First-principles data

| Formula | Space group | System | Method | Remark | Result |
|---|---|---|---|---|---|
| triclinic NbS12V3 | P1, triclinic | - | rev-vdW-DF2 | - | net magnetic moment μ 0.04 μ_B/atom |
| trigonal ordered Mg4.75Cd0.25Au3 | P312, trigonal | - | DFT (r2SCAN) | - | lattice constant a 7.957 Å; length of lattice vector c 11.23 Å |
| orthorhombic CaCuLaPd | Amm2, orthorhombic | - | DFT (r2SCAN) | - | lattice constant a 4.419 Å; unit-cell parameter b 4.038 Å; length of lattice vector c 10.99 Å |
| monoclinic rubidium polyphosphate (RbPO3) | P2_1/c, monoclinic | (100) surface plane, 11.9 Å film | hybrid DFT (HSE06) | - | E_surf 0.25 J/m² |
| Mg2Pd4Sn3 | - | (001) slab, about 9 Å thick ({0001} on the underlying hexagonal axes), with Si for the outermost Sn | DFT (PBEsol) | - | mean NN distance 2.556 Å; height difference Δz between the highest and lowest atoms 6.255 Å; distance from a substituted site to the nearest host atom in the film 2.410 Å |
| monoclinic AlC3Mg2Nb6 | Cm, monoclinic | - | DFT (PBEsol) | doubtful: it relaxed to a cell whose proportions differ from the given one's by over 8% | vL (polycrystal) 6.728 km s⁻¹; isotropic aggregate VS 3.984 km s⁻¹; Debye temperature from elastic wave velocities 530.7 K |
| orthorhombic Mg3MnO4 | Cmmm, orthorhombic | aluminum on the manganese site, 1 in 8 | DFT (r2SCAN) | - | lattice constant a 6.052 Å; unit-cell parameter b 8.530 Å; length of lattice vector c 3.008 Å; average distance from the dopant site to its 6 nearest neighbors 1.977 Å; volume change per atom -0.035 % |
| tetragonal La2Nb2O5S2 | I4/mmm, tetragonal | - | PBEsol+DMFT | - | largest local d moment surviving at long times in the paramagnet 0.320 μ_B; largest instantaneous d-shell moment m_inst 1.503 μ_B |
| orthorhombic Ba2MnS3 | Pnma, orthorhombic | neutral manganese vacancy, 48-atom cell | DFT (r2SCAN) | not the ground state | average outward breathing displacement of the defect's nearest neighbours 0.271 Å; maximum host-atom displacement Δr_max 0.314 Å |
| tetragonal Cu3RuZn4 | P4/mmm, tetragonal | - | rev-vdW-DF2 | - | DOS near EF (about ±0.4 eV) 0.364 states/eV per atom |
| PtNiF2 | R-3m | (11-20) surface, 7.0 Å film | DFT (r2SCAN) | - | E_vac − EF 4.52 eV |
| Ga4AlSb5 | F222 | Ge substituting for Sb (site 3 of 3), 1 in 15 | DFT (r2SCAN) | - | DOS near EF (about ±0.4 eV) 0.372 states/eV per atom |